Calculated properties

At the TASK level, a threefold-coordinated N with a dangling bond (bonded to three Ga) near the Si3N4/GaN(1-100) interface (0.8 Å into the GaN from interface 1) (remark: one site in one model; shallow levels aren't counted; the carrier is trapped on other atoms nearby) shows a thermodynamically stable charge state for E_F at the GaN valence band maximum of 1 e and a charge state with the lowest formation energy for E_F at the CBM of GaN of -1 e.